r2SCAN with HSE06 band edges predicts that As at the Li position in ferroelectric lithium niobate (R3c) (remark: the host's gap is unsure) has a (4+/2+) CTL above the VBM of 3.15 eV and a (4+/2+) CTL below the CBM of 1.88 eV.